First-principles data

| formula | symmetry | case | functional | calculated Eg [eV] | experiment |
|---|---|---|---|---|---|
| W3Pd2 | I4/mmm | +2% biaxial strain in the (110) plane | r2SCAN | 0.00 | - |
| Cs2HAuBr6 | I4/mmm | on the lattice of Cs2HAuI6 | HSE12 | 2.54 | - |
| MgHf2Pt4Zn | R-3m | +2.4% uniaxial strain along [0001] | HSE06 | 0.00 | - |
| NaLiCa2I6 | R3 | - | PBEsol | 3.89 | - |
| AgAlGeS4 | I-4 | -1% uniaxial strain along [001] | HSE06 | 3.27 | - |
| Li2VF6 | P-31m | - | BLYP | 0.00 | - |
| 1T-PtS2 | P-3m1 | - | r2SCAN | 0.74 | band gap 0.95 eV (layer-type structure) |
| HfTi7S8 | P-6m2 | - | MVS | 0.00 | - |
| NaCN (sodium cyanide) | R3m | - | HSE06 | 6.96 | - |
| Al8PAs4Sb3 | R3m | - | mBEEF | 1.02 | - |
| SiTe (silicon monotelluride) | C2 | +1% uniaxial strain along [100] | HSE06+D3 | 0.75 | unstrained SiTe (amorphous): optical gap 1.24 eV (mobility edge to mobility edge transition, pump-probe reflectivity) |
| Ba2ZnWO6 (barium zinc tungstate) | Fm-3m | - | HSE06 | 4.00 | - |